{"formula": "wolframite indium orthotantalate", "sg": "P2/c, no. 13", "xc": "DFT (r2SCAN)", "remark": "doubtful: it includes the strain energy of another functional's geometry", "ΔHf [eV per atom]": -2.7}
{"formula": "Ta2NbSi6", "sg": "C222", "case": "(001) surface, 19.7 Å film", "xc": "rev-vdW-DF2", "remark": "doubtful: it includes the strain energy of another functional's geometry", "surface energy [J/m²]": 2.7}
{"formula": "rock salt lithium bromide", "case": "(001) surface, 8.1-Å-thick slab", "xc": "DFT (PBEsol)", "surface energy [J/m²]": 0.2}
{"formula": "vacancy-ordered double perovskite Cs2PtBr6", "sg": "Fm-3m", "xc": "DFT (r2SCAN)", "cell length a [Å]": 10.80, "measured": "a = 10.65 Å (K2PtCl6 type)"}